vdW-DF-C09 predicts that tetragonal Al₂CoW (P4/mmm) (remark: doubtful: it includes the strain energy of another functional's geometry) has a formation enthalpy of -0.2 eV per atom.
rev-vdW-DF2 gives rhombohedral ordered Zr₀.₅Ti₀.₅Ge (R3̄m) a mean atomic volume of 19 Å³ per atom.
HSE06 hybrid DFT gives cubic MnS₂ (Pa3̄) a magnetic moment of 0.3 μB per atom.
DFT (PBEsol) gives Heusler MnCo₂Sb (Fm3̄m) a ⟨v_F⟩ of 3.526 10⁵ m/s and a largest single-site spin moment (m_max) of 3.410 μB.
DFT (PBEsol) gives 4H-Ge (P6₃/mmc) ((0001) plane strained biaxially by +2%, remaining dimensions unchanged) a nearest-neighbor distance averaged over all atoms of 2.486 angstrom, a distance from germanium to the closest atom in its first coordination shell of 2.473 angstrom and a longest Ge–X distance (X = first-shell neighbor) of 2.500 angstrom.
DFT-LDA gives monoclinic Al₂In₂NAs₃ (Pm) (ε = +2.4% along [100], all other strain components zero) a nearest-neighbor distance averaged over all atoms of 2.266 angstrom, a distance from arsenic to the closest atom in its first coordination shell of 2.429 angstrom and a longest As–X distance (X = first-shell neighbor) of 2.660 angstrom.
TPSS predicts that Nb2Ti2CN3 (Cmmm) (-0.75% uniaxial strain along [001]) has a near-Fermi-level density of states (DOS, window half-width ≈ 0.2 eV) of 0.404 states/eV per atom, a total energy per atom referenced to zero strain of 0.806 meV per atom and a uniaxial stress (tension positive) of -2.663 GPa.
DFT (PBE) predicts that hexagonal ordered Sn₀.₅Si₀.₅O₂ (P6₃) (remark: without LO-TO splitting) has a highest optical phonon frequency at Γ of 1106 1/cm.
r2SCAN meta-GGA gives trigonal TiTlCsCl₆ (P3m1) (remark: doubtful: it includes the strain energy of another functional's geometry) a formation enthalpy of -1.9 eV per atom.
CHGNet 0.3.0 (machine-learned potential) gives tetragonal Hf₂SrBaO₆ (P4/mmm) (P = 12 GPa) a mean atomic volume of 14 Å³ per atom.
DFT (PBEsol) gives monoclinic Al₃GaP₂As₂ (Pm) (ε = +2.4% along [001], all other strain components zero) (remark: doubtful) an average electron effective mass of 0.16 m0.
DFT (PBEsol) gives tetragonal Zn₃CaO₄ (I4̄2m) (+0.5% uniaxial deformation along [100]) a calculated direct band gap of 1.442 eV.
DFT (PBEsol) gives cubic Co₂Hf (Fd3̄m) ((001) biaxial strain, ε = -1%) a calculated energy band gap of 0.0 eV.
DFT-LDA predicts that Ge2SnSe2Te (I4/mmm) has a mean atomic volume of 25 Å³ per atom.
MS2 predicts that TaWO4 (I-4m2) has a formation enthalpy of -2.3 eV per atom.
PET-OMat-S (machine-learned potential) gives rhombohedral MnVSr₃O₈ (R3m) a mean atomic volume of 14 Å³ per atom.
r²SCAN+D3(BJ) gives Ga2Al2GeO8 (C2/m) a calculated direct band gap of 3.737 eV.
r2SCAN meta-GGA gives tetragonal BAlN₂ (P4̄m2) ((001) plane strained biaxially by -1.5%, remaining dimensions unchanged) an average electron effective mass of 0.41 m0.
GW (G0W0@PBEsol) gives rutile GeO2 (P42/mnm) a calculated energy band gap of 3.1 eV. Experiment gives it an optical gap of 5.35 eV (rutile, direct-allowed transition).
MACE-MPA-0 (machine-learned potential) gives rhombohedral AlGaIn₂As₄ (R3m) a formation enthalpy of -0.3 eV per atom.
DFT (PBEsol) predicts that tetragonal Al₂BiScO₆ (P4/mmm) (keeping the LuBiAl₂O₆ lattice) has a nearest-neighbor distance averaged over all atoms of 1.991 angstrom and an average of the 12 shortest interatomic distances from the Sc site of 2.581 angstrom.
PBE+D3(BJ) gives monoclinic ordered Hf₀.₅Zr₀.₅S₂ (P2/m) (remark: doubtful) an average electron effective mass of 0.55 m0.
DFT (PBEsol) predicts that orthorhombic SnTaO₄ (Cmmm) (P = 3 GPa) has a calculated energy band gap of 0.0 eV.
DFT (PBE) gives monoclinic Ru₃CoSi₄ (Pm) (-1.5% uniaxial deformation along [100]) a unit-cell edge length a of 5.600 angstrom, a b lattice parameter of 2.977 angstrom, a cell length c of 6.317 angstrom, a crystal density of 7.482 g/cm^3, a nearest-neighbor distance averaged over all atoms of 2.390 angstrom and a distance from cobalt to the closest atom in its first coordination shell of 2.345 angstrom.